First-principles data

- SiO2 on Si(110), Si atom (bonded to 1 O at 1.66 Å and 3 Si at 2.32 to 2.35 Å; 4.3 Å from the defect's centre; 1.1 Å into the Si from the interface) at interstitial H (charge -1; 2.6 Å into the Si from the interface) in a stack: r2SCAN ΔSCF on HSE06 geometries (remark: atoms' shifts narrowly missed their lab check; one small model of the interface; the frozen core made Si's shifts 12% too large in test molecules) core-level Si 2p binding-energy shift (relative to the mean line inside the Si without the defect) 0.25 eV